## Ga2S3 (I-42d, No. 122)
the Wannier-Mott model (on r2SCAN's masses and permittivity) results
remark: by the Wannier-Mott model
calculated binding energy of the exciton that the optical gap counts: 0.08 eV

## zinc-blende BeTe
the Wannier-Mott model (on r2SCAN's masses and permittivity) results
remark: by the Wannier-Mott model
calculated binding energy of the exciton that the optical gap counts: 0.05 eV

## Bi4K5LaTe10 (C2/m, No. 12)
the Wannier-Mott model (on r2SCAN's masses and permittivity) results
remark: by the Wannier-Mott model
calculated binding energy of the exciton that the optical gap counts: 0.05 eV

## CaMg2Zr3N6 (Fddd)
the Wannier-Mott model (on r2SCAN's masses and permittivity) results
remark: by the Wannier-Mott model
calculated binding energy of the exciton that the optical gap counts: 0.03 eV